DFT results

formula & case & functional & remark & base-10 logarithm of the per-site net rate in s⁻¹ at 150 °C, assuming no competing reactions & base-10 logarithm of the per-site net rate in s⁻¹ at 250 °C, assuming no competing reactions & base-10 logarithm of the per-site net rate in s⁻¹ at 350 °C, assuming no competing reactions \\
\hline
methyl-functionalized amorphous SiO$_{2}$ (model of SiOCH) with 2.8 Si-CH$_{3}$/nm² and 1.4 OH/nm² & reaction O-[C3H9Si]* + NiCp2 → O-Ni(C5H5)* + [C3H9Si]C5H5 (NiCp2 = bis(cyclopentadienyl)nickel) at a full inhibitor layer of (dimethylamino)trimethylsilane (bound by SiMe3(NMe2) + H* → SiC3H9* + C2H7N; 0.7 per nm²), in-plane cell area 1.45 nm², pressure of the gas 10 Pa & transition-state theory on r²SCAN+rVV10 & not checked against measurements; an unconfirmed saddle; its electronic state is in doubt; one patch of a glass that a learned potential made; the separated products may be too high; the slab may have a lower form; with estimated vibrations & -26.8 & -21.7 & -18.2 \\